Simulation summary

At the HSE06 level, copper germanium selenide (Cu₂GeSe₃) in Cmc2₁ (under biaxial strain of -0.5% in the (010) plane) shows a cell length a of 11.75 Å, a lattice constant b of 6.870 Å, a lattice parameter c of 6.472 Å, a crystallographic density D_x of 5.552 g/cm3, an avg. NN distance r_NN of 2.377 Å and a minimum distance from Cu to its nearest neighbors of 2.413 Å. When unstrained Cu2GeSe3 (Imm2) is measured, the density is 5.65 g/cm³.

At the rVV10 level, CuC2N3 in Cmcm shows a lowest optical phonon frequency at Γ (imaginary shown as negative) of 10.92 1/cm.

At the PBEsol level, MnPdP in Pmmn (spin spiral with a rotation angle of 90°) shows a cell length a of 3.616 Å, a lattice constant b of 3.620 Å, a lattice parameter c of 5.860 Å, a crystallographic density D_x of 8.329 g/cm3 and an avg. NN distance r_NN of 2.267 Å.

According to PET-OMat-S (machine-learned potential), MgCdSe₂ in Amm2 (under biaxial strain of +0.5% in the (100) plane) has a volume of 30.1 A^3/atom.

At the r2SCAN+rVV10 level, FeMoS₄Cl in P4/nmm shows a formation energy per atom of -0.47 eV per atom.

According to PBEsol, W4BC in P2/c has a density of electronic states g(E) within roughly 0.4 eV on either side of the Fermi level of 0.435 states/eV per atom.

At the SCAN+rVV10 level, NbWZr2S8 in P3m1 shows a density of electronic states g(E) within roughly 0.4 eV on either side of the Fermi level of 0.319 states/eV per atom.

According to HSE06, molybdenum trisulphide (MoS₃) in Cmcm (remark: doubtful: it includes the strain energy of another functional's geometry) has a formation energy per atom of -0.02 eV per atom. As measured, MoS3 (phase not stated) has a formation enthalpy of -257.3 kJ/mol (298 K).